Calculated properties

## monoclinic CuAu2F6 (space group C2/c, no. 15)
r2SCAN meta-GGA results
quadrupole coupling size (Au): 334 MHz
highest NQR line (Au): 182 MHz

## NbGe2 (space group P6222)
r2SCAN meta-GGA results
rms displacement along one axis at 298 K (Nb): 0.056 Å
rms displacement along one axis at 298 K (Ge): 0.068 Å

## monoclinic Na2CeVO4 (space group P2/m, no. 10)
r2SCAN+SOC results
orbital moments (spins along [1 0 −0.97], V): -0.042 μB

## trigonal CsHgUBr6 (space group P-31c, no. 163)
r2SCAN+U results
quadrupole coupling size (Hg): 20.4 MHz
highest NQR line (Hg): 10.2 MHz

## monoclinic Bi2NiInO6 (space group Pc, no. 7)
r2SCAN+U results
rms displacement at 298 K (In, a): 0.073 Å
rms displacement at 298 K (In, b): 0.067 Å
rms displacement at 298 K (In, c): 0.070 Å
rms displacement at 298 K (O, a): 0.085 Å
rms displacement at 298 K (O, b): 0.089 Å
rms displacement at 298 K (O, c): 0.088 Å

## triclinic Cd2FeGeO4 (space group P1, no. 1)
r2SCAN+U results
rms displacement at 298 K (Cd, a): 0.109 Å
rms displacement at 298 K (Cd, b): 0.098 Å
rms displacement at 298 K (Cd, c): 0.114 Å
rms displacement at 298 K (Fe, a): 0.096 Å
rms displacement at 298 K (Fe, b): 0.091 Å
rms displacement at 298 K (Fe, c): 0.099 Å

## MgPSe3 (0001) on a trigonal GeO2 (10-10) substrate
r2SCAN+rVV10 results
work of separation: 0.19 J/m²
shortest distance across: 3.14 Å
interface dipole: 0.00 eV

## tetragonal CaLaY2Co (space group P4/mmm, no. 123)
r2SCAN meta-GGA results
states at Fermi level: 1.04 per eV per atom
unenhanced Sommerfeld coefficient: 12.30 mJ/(mol K²)

## orthorhombic Mg2(PO4)Cl (space group Pna2_1, no. 33)
r2SCAN meta-GGA results
switching barrier upper bound: 93.7 meV/atom
polar well depth upper bound: 75.2 meV/atom
non-polar reference's energy above the crystal: 75.2 meV/atom

## triclinic Cr2WF8 (space group P-1, no. 2)
r2SCAN+U results
rms displacement at 298 K (F, a): 0.112 Å
rms displacement at 298 K (F, b): 0.146 Å
rms displacement at 298 K (F, c): 0.133 Å

## orthorhombic La2NBr2F (space group Ibam, no. 72), oxygen on the fluorine site, growth conditions giving the lowest defect formation energy
r2SCAN with HSE06 band edges results
remark: further charges may be stable
formation energy with Fermi level in mid gap: 0.60 eV

## tetragonal EuIrGe3 (space group I4mm, no. 107), 193Ir Mössbauer spectroscopy
r2SCAN meta-GGA results
quadrupole splitting (Ir): -0.68 mm/s
field gradient Vzz (Ir): -4.43 ×10²¹ V/m²
field gradient's asymmetry (Ir): 0.03

## Sr2PtGa3 (space group P-6m2)
r2SCAN meta-GGA results
field gradient Vzz (Pt): 15.9 ×10²¹ V/m²
field gradient's asymmetry (Pt): 0.00

## Y6Pd5Pt (space group Cmmm)
r2SCAN meta-GGA results
field gradient Vzz (Pt): -1.27 ×10²¹ V/m²
field gradient's asymmetry (Pt): 0.05

## Ag2GeTe2S (space group Cmc21)
GW (G0W0 from HSE06) results
computed least direct gap: 1.18 eV
computed band gap with spin-orbit coupling: 0.96 eV
computed least direct gap with spin-orbit coupling: 1.12 eV

## tetragonal HfPtAl5 (space group P4/mmm, no. 123)
r2SCAN meta-GGA results
field gradient Vzz (Pt): 10.8 ×10²¹ V/m²
field gradient's asymmetry (Pt): 0.00

## tetragonal Sc5Zn2Te (space group I4/mcm, no. 140)
r2SCAN meta-GGA results
Curie temperature: 119 K
mean field temperature: 131 K
Curie Weiss temperature: 131 K
magnon bandwidth: 56 meV

## tetragonal NiPd5Cu4 (space group P4/mmm, no. 123)
r2SCAN+SOC results
magnetic anisotropy constant: -0.043 MJ/m³
magnetic anisotropy energy: -0.035 meV per magnetic atom

## triclinic Mn2FeGaO6 (space group P1, no. 1)
r2SCAN+U results
rms displacement along one axis at 298 K (Mn): 0.062 Å
rms displacement along one axis at 298 K (Fe): 0.067 Å
rms displacement along one axis at 298 K (Ga): 0.066 Å
rms displacement along one axis at 298 K (O): 0.073 Å

## monoclinic barium dititanate (space group C2, no. 5)
r2SCAN meta-GGA results
rms displacement at 298 K (Ba, a): 0.088 Å
rms displacement at 298 K (Ba, b): 0.071 Å
rms displacement at 298 K (Ba, c): 0.085 Å
rms displacement at 298 K (Ti, a): 0.062 Å
rms displacement at 298 K (Ti, b): 0.063 Å
rms displacement at 298 K (Ti, c): 0.072 Å

## Zr3C (space group R-3m)
r2SCAN meta-GGA results
plasma frequency: 2.94 eV
rms Fermi velocity: 3.33 ×10⁵ m/s
resistivity times mean free path: 19.6 ×10⁻¹⁶ Ω m²
lowest plasma frequency: 2.70 eV
highest plasma frequency: 3.05 eV
resistivity times mean free path along best axis: 18.4 ×10⁻¹⁶ Ω m²

## ZnInAlO4 (space group Cmcm), Mg on In's site, in the growth that favours it most
r2SCAN with HSE06 band edges results
remark: further charges may be stable
formation energy with Fermi level in mid gap: 0.78 eV

## hexagonal Y2Co3Ge (space group P6_3/mmc, no. 194)
r2SCAN+SOC results
magnetic anisotropy constant: -0.51 MJ/m³
magnetic anisotropy energy: -0.10 meV per magnetic atom

## C16H16Au2Cl4CuN10 (space group C2/m)
r2SCAN+rVV10 results
field gradient Vzz (Au): -46.1 ×10²¹ V/m²
field gradient's asymmetry (Au): 0.36

## orthorhombic LiB6C (space group Amm2, no. 38)
HSE06+SOC results
undoped Seebeck coefficient (a, 900 K): -504 μV/K
undoped Seebeck coefficient (b, 900 K): -289 μV/K
undoped Seebeck coefficient (c, 900 K): -179 μV/K

## hexagonal Sr2AgAuBi2 (space group P-6m2, no. 187)
r2SCAN+rVV10 results
field gradient Vzz (Au): 28.4 ×10²¹ V/m²
field gradient's asymmetry (Au): 0.00
quadrupole coupling size (Au): 376 MHz
highest NQR line (Au): 188 MHz

## orthorhombic Ti3AuC (space group Cmcm, no. 63), 197Au Mössbauer spectroscopy
r2SCAN meta-GGA results
quadrupole splitting (Au): 2.86 mm/s
field gradient Vzz (Au): 26.0 ×10²¹ V/m²
field gradient's asymmetry (Au): 0.46

## laitakarite (Bi4Se3)
r2SCAN+SOC results
remark: The undoped crystal's own electrons and holes change the coefficient by 10 μV/K or more up to 10²⁰ per cm³ at 300 K, up to 10²⁰ at 600 K and up to 10²¹ at 900 K, and the second set's often at heavier doping and lower temperature too. Those values, of which some even have their sign reversed, hang on the overlap, and on giving electrons and holes the same relaxation time. r2SCAN can close a real gap. HSE06 gives these bands no gap
undoped Seebeck coefficient with scattering by density of states (900 K): 3 μV/K

## orthorhombic C3H7MnNO7 (space group P2_12_12_1, no. 19)
r2SCAN+SOC results
magnetic anisotropy constant: 0.0019 MJ/m³
magnetic anisotropy energy: 0.0024 meV per magnetic atom

## Gd5Si3 on β-Ga2O3(-201)
r2SCAN with HSE06 band edges results
remark: this method failed its lab check; 4f levels left out
electron barrier: -0.48 eV
hole barrier: 4.66 eV

## RbKEu2Bi2 (space group P4mm)
r2SCAN+U results
Curie Weiss temperature: -17 K

## tetragonal Y2MgIr (space group P4/mmm, no. 123), 193Ir Mössbauer spectroscopy
r2SCAN meta-GGA results
quadrupole splitting (Ir): -0.68 mm/s
field gradient Vzz (Ir): -4.40 ×10²¹ V/m²
field gradient's asymmetry (Ir): 0.00